## OH-terminated α-cristobalite SiO2(101) with 4.9 OH nm⁻² as single silanols, reaction Al-O-H* + Zr(NMe2)4 → Al-O-Zr(NMe2)3* + HNMe2 (next cycle's ligand exchange; following O-H* + AlMe3 → O-AlMe2* + CH4 and then O-AlMe2* + H2O → O-AlMe(OH)* + CH4 and then O-AlMe(OH)* + H2O → O-Al(OH)2* + CH4; the grafted Al is bonded to one O and one OH of the surface), 1.63 nm² cell
rev-vdW-DF2//r2SCAN+rVV10 results
remark: not checked against measurements; includes a rearrangement of the surface; the starting surface has a lower form
adsorption energy before reaction (negative if bound): -2.06 eV